Calculated properties

* Al2O3 on InGa3Zn2O8 (both amorphous), Al atom (bonded to 1 H at 1.64 Å and 3 O at 1.72 to 1.78 Å; bonded to the added H; 1.8 Å into the amorphous Al2O3 from the interface) at an O vacancy with added 2 H (charge +2; 0.1 Å into the amorphous Al2O3 from the interface) in a stack: HSE06 (remark: one small model of the interface; includes a wider rearrangement of the stack) Al IAO charge (ground state) 1.24 e
* product complex of the vapor-phase ligand redistribution Ti(CH3)Cl3 + Al(C2H5)3 → Ti(C2H5)Cl3 + Al(C2H5)2(CH3), singlet spin state: PW6B95-D3(BJ)//ωB97X-D3(BJ) (remark: not checked against measurements) ΔH_298 with respect to the isolated reactants -53.7 kJ/mol
* cation-codoped polar orthorhombic Hf0.5Zr0.5O2 containing Ca (6.25% of cation sites) and Ta (12.5% of cation sites), cell relaxed to zero stress, single Hf13Zr13Ta4Ca2O64 SQS, all units switched together through Pbcm, oxygen penetrating the cation planes: HSE06 on r2SCAN+rVV10 geometries calculated energy band gap (at the transition state) 4.75 eV
* hydroxylated α-cristobalite SiO2(101) with 4.9 single silanols per nm², reaction O-Ni(C5H5)* + H2 → O-NiH* + CpH (co-reactant's ligand exchange; following O-H* + NiCp2 → O-Ni(C5H5)* + CpH; the grafted Ni is bonded to one O of the surface), slab model with a 1.63 nm² lateral cell: r2SCAN+rVV10 (remark: not checked against measurements) pre-reaction adsorption energy, negative when bound -0.08 eV, energy of the separated products relative to the separated reactants 1.64 eV, E(separated products, best site found) − E(separated reactants) 1.53 eV, reaction energy ΔE, separated reactants → adsorbed products (before desorption) -0.05 eV, energy needed to release the adsorbed product into the gas phase 1.68 eV
* system of one Ar atom and an unsupported 1H-MoSe2 monolayer with one vacant Se site in its upper face: r2SCAN+rVV10 (remark: bonds of the sheet break open; new bonds form within the sheet) zero-point energy correction at the permeation transition state relative to the free gas 0.033 eV
* H adsorbed on Pd(111), H coverage 15.1 atoms/nm² (9 per cell), most weakly bound adatom at its most stable site, the rest staying adsorbed: rev-vdW-DF2 maximum displacement of a substrate atom due to all H atoms in the supercell 0.08 Å, E_strain of the host lattice (whole cell, due to all H atoms) 0.08 eV
* bixbyite In2O3 [Ia-3], carbon incorporated on the oxygen sublattice paired with titanium incorporated on the indium sublattice, charge +1, on the In site with 6 O at 2.13 to 2.23 Å, atom: C with 1 O at 1.53 Å, 1 Ti at 1.94 Å and 2 In at 2.29 Å, part of the defect: r²SCAN net Bader charge on C in the ground state -0.70 e
* gaseous LaEt2(OH), name: diethyl(hydroxo)lanthanum: binary-encounter-Bethe (BEB) theory on G0W0 levels//ωB97X-D3(BJ) (remark: not checked against measurements) total ionization cross section at an incident electron energy of 8 eV 0.175 Å², total ionization cross section at an incident electron energy of 10 eV 1.24 Å², total ionization cross section at an incident electron energy of 12 eV 2.44 Å², total ionization cross section at an incident electron energy of 15 eV 5.03 Å², total ionization cross section at an incident electron energy of 20 eV 9.69 Å², total ionization cross section at an incident electron energy of 30 eV 16.0 Å²
* gas-phase ligand-exchange intermediate (reactants WH(O)Cl3 + BH3, products WH2(O)Cl2 + BH2Cl), spin multiplicity 1, containing both the breaking and the forming bonds: PBE0-D3(BJ)//ωB97X-D3(BJ) (remark: not checked against measurements) ΔH_298 with respect to the isolated reactants -76.1 kJ/mol
* Bi at an Ru site in a-Ru70Ta30, avg. over sites: r²SCAN (remark: not checked against measurements; a learned potential made the glass) substitutional formation energy referenced to bulk Bi and bulk Ru 2.03 eV
* reaction Mo(CH2CHCH2)Cp(CO)2* → Mo(CH2CCH2)Cp(CO)2* + H* on Mo(321) precovered with 10.8 H per nm², slab area 1.67 × 10⁻¹⁴ cm² per cell: rev-vdW-DF2 (remark: this method missed its lab check on clean surfaces' barriers; the barrier may be too low, as DFT didn't follow the whole path; the clean surface was searched harder than the layer) E_TS(covered) − E_TS(clean), both relative to the gas phase 2.04 eV
* H-passivated Si(100)-2×1 surface made up of H–Si–Si–H dimers, band of the O-C stretch of CH3 bonded to O (mixed with the C-C stretch of CH2 bonded to C and Si; 3 modes per cell) at the reacting site after the step Si-H* + Si(nPr)(OMe)3 → Si-Si(nPr)(OMe)2* + MeOH, computational cell 1.2 nm² in area: rev-vdW-DF2 (remark: not checked against measurements; the product may have lower forms) IR intensity per cell with the field normal to the surface 38 km/mol
* cubic diamond (C), substitutional magnesium paired with substitutional oxygen, ground-state configuration in each charge state: DD-r2SCAN (remark: the spin is unsure) minimum principal component of the elastic dipole tensor for q = 0 (positive = expansive) 25.0 eV, second-largest principal component of the elastic dipole tensor for charge state 0 (positive if the defect expands the lattice) 34.2 eV, largest principal value of the elastic dipole tensor in charge state 0 (positive for lattice expansion) 46.6 eV
* originally bare monoclinic HfO2(-111) on which O has been replaced by 2 F at 1.5 per nm², recoil ejection of HfF from the surface, E_kick = 25.41 eV away from the surface along its normal, on HfF as a whole incl. bridging ligands, single run, 6 Hf-O and 1 F-Hf anchoring bonds, Hf 1.93 Å below the topmost atom, 1.31 nm² cell, 0 K, fragment tracked as kicked atoms with attached ligands, dissociated ones removed: r2SCAN molecular dynamics peak binding force on the escaping fragment 6.15 eV/Å, upward displacement of the departing fragment at the peak retarding force 4.10 Å
* zincite (ZnO), silver incorporated on the zinc sublattice paired with nitrogen incorporated on the oxygen sublattice, charge -1, spin 1/2, about C3v symmetry, nucleus: Zn with 4 O at 1.97 to 2.01 Å, 2.96 Å from the atom with the most spin: PBEsol on HSE06 geometries zinc-67 nuclear quadrupole coupling constant (NQCC) 6.44 MHz, local spin population from Voronoi analysis 0.005 electrons
* bare, unpassivated (110) GaAs, C atom (bonded to 3 H and N; one of 8 alike) of intact adsorbed Zr(NMe2)4, adsorbate coverage of 0.74 per nm²: HSE06 ΔSCF on r2SCAN+rVV10 geometries (remark: not checked against measurements) C 1s BE shift relative to the average over 8 C atoms with 3 H and one N neighbor in free Zr(NMe2)4 molecules 0.14 eV
* clean Ru(0001), band of the antisymmetric N-H stretch of NH2 bonded to two Ru (2 modes per cell) at the reacting site after the step N2H4 → NH2* + NH2* (N2H4 dissociates at its N-N bond), computational cell 1.0 nm² in area: r2SCAN+rVV10 (remark: the product may have lower forms) bond length averaged over the stretching bonds 1.017 Å, longitudinal Cartesian force constant between the bonded atoms 39.8 eV/Å²
* fluorinated β-Ga2O3(010), with 11.6 F per nm², ligand transfer F* + SiH2Cl2 → Cl* + SiH2FCl, which hands Cl to a top Ga atom (originally bonded to 3 F and 2 O), 1.37 nm² cell: ωB97M-V//r2SCAN+rVV10 (remark: r2SCAN+rVV10 missed its lab check on barriers; a lower path may exist; the surface is metastable, as it has a lower form) intrinsic activation energy (relative to the adsorbed reactant) 0.06 eV, saddle-point energy relative to the separated reactants -0.76 eV, activation energy of the reverse reaction, measured from the adsorbed products 0.20 eV
* reaction AlH2(EtCp)* → AlH2* + (EtCp)* on Al-terminated NiAl(100): r2SCAN+rVV10//rev-vdW-DF2 (remark: the same calculation in rev-vdW-DF2 missed its lab check; the barrier may be far too high, as the top wasn't joined to the reactant; no saddle, as the path falls straight to the products) barrier along the proposed path, relative to the gas-phase reactant -3.46 eV
* Ga vacancy containing 2 extra H near the interface of an amorphous Al2O3 film on amorphous InGaZnO4, d_int = 2.2 Å (in a-InGaZnO4, from interface #1): HSE06 (remark: one site in one model; this method missed its lab check) one third of the trace of the 17O hyperfine tensor A, atom with the most spin, charge state +3 -40.0 MHz
* a-GaZnO (Ga:Zn = 1:5), Zn atom (bonded to 4 O; 2.74 Å from the defect) at an O vacancy with one H 2.4 Å away (charge -1; as H on metal; the missing O was bonded to 4 Zn; the metals nearest to the vacant site are Zn at 1.6 Å, Zn at 1.6 Å, Zn at 1.8 Å, Zn at 2.3 Å and Zn at 3.2 Å): HSE06 on r2SCAN geometries (remark: such values missed their lab check; a learned potential made the glass; the structure isn't a minimum in HSE06; it may ionize in a larger cell; metals trap two of the electrons, and in HSE06 such forms are almost never as stable as charge +1; the sign means little, as η is near 1) QCC C_Q for Zn-67 -25.2 MHz
* wurtzite AlN, gallium incorporated on the aluminum sublattice paired with an aluminum vacancy, charge -1, spin 1, about C1 symmetry, nucleus: Al with 4 N at 1.87 to 1.89 Å, 1.87 Å from the atom with the most spin: r2SCAN on HSE06 geometries quadrupole coupling constant C_Q(²⁷Al) 2.94 MHz, local spin population from Voronoi analysis -0.002 electrons
* amorphous In-Ga-Zn oxide (In:Ga:Zn = 5:1:3), O atom (bonded to 3 In and 1 Zn at 2.05 to 2.40 Å), defect-free, quenched sample 5: r²SCAN (remark: such values missed their lab check; a learned potential made the glass; the sign means little, as η is near 1) ¹⁷O quadrupolar coupling constant C_Q 1.87 MHz, EFG asymmetry parameter η 0.91
* hydrogen interstitial (H_i) in a-In-Sn-Zn-O with In:Sn:Zn = 4:1:1, averaged over samples: HSE06 (relaxed in HSE06) + transition-state theory with r2SCAN prefactors (remark: a learned potential made the glass; the activation energy is too high, to judge by measurements on In-Ga-Zn oxides) trap-limited defect diffusivity at 100 °C as log10(D in cm²/s), E_F at the CBM, trapping in charge state -1 -17.5, trap-limited defect diffusivity at 200 °C as log10(D in cm²/s), E_F at the CBM, trapping in charge state -1 -14.0, trap-limited defect diffusivity at 300 °C as log10(D in cm²/s), E_F at the CBM, trapping in charge state -1 -11.8, trap-limited defect diffusivity at 400 °C as log10(D in cm²/s), E_F at the CBM, trapping in charge state -1 -10.2
* a-InZnO (In:Zn = 2:1), In atom (bonded to 6 O; 2.58 Å from the defect) at interstitial H (charge -1; as a hydroxyl; nearest metals In at 2.4 Å, In at 2.6 Å, Zn at 2.7 Å, Zn at 2.7 Å and In at 2.8 Å): r²SCAN (remark: such values missed their lab check, which had only other elements; a learned potential made the glass; it may ionize in a larger cell; metals trap two of the electrons, and in HSE06 such forms are almost never as stable as charge +1) ¹¹⁵In quadrupole coupling C_Q (eQV_zz/h) 151 MHz, EFG asymmetry parameter η 0.51
* cyclopentadienyl transfer from adsorbed Al(CH3CH(CH2)CH3)(Cp) to the Al/Rh-terminated RhAl(110) surface to leave adsorbed Al(CH3CH(CH2)CH3): harmonic transition-state theory on r2SCAN+rVV10//rev-vdW-DF2 (remark: the same calculation in rev-vdW-DF2 missed its lab check on barriers; an adsorbate's ring lies on the surface, and has nearly left its metal) base-10 logarithm of the forward reaction rate constant in s⁻¹ at 200 °C 9.9, base-10 logarithm of the forward reaction rate constant in s⁻¹ at 300 °C 10.5, base-10 logarithm of the forward reaction rate constant in s⁻¹ at 400 °C 11.0
* the reaction SiH3N(CH3)2* → SiH2N(CH3)2* + H* on Si-terminated CoSi2(111) precovered with 3.4 acac per nm², 1.49 nm² cell, acac: acetylacetonate: RPBE//rev-vdW-DF2 (remark: the layer has a lower arrangement that the search missed; the surface itself rearranges; counts from the reactant's rearranged layer; the top may be too high, as its layer is in a higher form than the reactant's) transition-state energy relative to the gas-phase reactant 3.13 eV
* diamond-cubic Ge, substitutional aluminum paired with hydrogen in an interstitial position, at the measured lattice, charge 0, Cs symmetry, local vibrational mode: the 3rd highest of 5: r²SCAN (remark: the cell may be too small) harmonic frequency shift on replacing the defect's hydrogen with deuterium -1.2 cm^-1, harmonic isotopic frequency ratio ω_H/ω_D (D substituted for the H atom of the defect) 1.003
* orthorhombic Hf0.5Zr0.5O2 sandwiched between two TiN(111) electrodes, interstitial N (1.4 Å outside the electrode's outer plane that the polarization points towards; nearest its centre are N at 0.0 Å, Ti at 2.1 Å and Ti at 2.2 Å) in a stack: PBEsol on r2SCAN geometries (remark: atoms' shifts narrowly missed their lab check; one small model of the interface; the stack's own moments are left out) initial-state Ti 2p XPS shift produced by the defect at a single atomic site 2.1 Å from its center 0.16 eV, mean defect-induced chemical shift of the titanium 2p binding energy (initial state, 2 atoms at 2.2 Å from the defect centre) 0.20 eV, initial-state Zr 3d XPS shift produced by the defect at a single atomic site 2.2 Å from its center -0.23 eV, initial-state Zr 3d XPS shift produced by the defect at a single atomic site 2.3 Å from its center 0.23 eV, change in O 1s binding energy on introducing the defect (initial-state model, single atom, lower in value of 2 kinds of site 3.0 Å from the defect centre) -0.13 eV, defect-induced chemical shift of the oxygen 1s binding energy (initial state, one atom, higher-valued of 2 environments at 3.0 Å from the defect centre) -0.07 eV
* the aqueous equilibrium [Cr(H2O)6]³⁺ + C10H12N2O8⁴⁻ ⇌ [Cr(C10H12N2O8)]⁻ + 6 H2O, ligand, in any protonation state: ethylenediaminetetraacetate: r2SCAN-D4/SMD//B3LYP-D4 with 12 explicit outer waters (remark: the same calculation in ωB97M-V/SMD missed its lab check; the method's mean absolute error on like measurements is 2.9 log units) binding constant expressed as log10 K at 25 °C 38.6
* clean α-Al2O3(0001) surface, band of the antisymmetric N-C stretch of CH3 bonded to N (the higher in wavenumber of 2 such; one mode per cell) at the reacting site after the step SiMe2(NMe2)2 → SiMe2(NMe2)* + NMe2*, computational cell 1.4 nm² in area: PBEsol (remark: such values missed their lab check in r2SCAN+rVV10; other bonds also changed, which the equation doesn't show; the product may have lower forms) harmonic wavenumber 1192 cm^-1
* gaseous Zr(MeCp)2(OMe), name: methoxobis(methylcyclopentadienyl)zirconium: G0W0@ωB97X-D3(BJ)//ωB97X-D3(BJ) (remark: not checked against measurements) ionization energy of occupied level 25, counted from the highest, degenerate levels grouped 34.7 eV, ionization energy of occupied level 26, counted from the highest, degenerate levels grouped 35.5 eV